zinc-blende InP in F-43m, no. 216, interstitial Co atom by r2SCAN+rVV10 -> closest cobalt–phosphorus distance, charge state +2 2.43 Å, closest cobalt–phosphorus distance, charge state +1 2.30 Å